DFT results

When K2Mo2O5(C2O4)2·2H2O (space group P21/c) is calculated with r2SCAN+U+rVV10, the field gradient Vzz (K) is 0.99 ×10²¹ V/m², the field gradient's asymmetry (K) is 0.78, the quadrupole coupling size (K) is 1.45 MHz, the highest NQR line (K) is 0.793 MHz, the field gradient Vzz (Mo) is -9.61 ×10²¹ V/m² and the field gradient's asymmetry (Mo) is 0.81.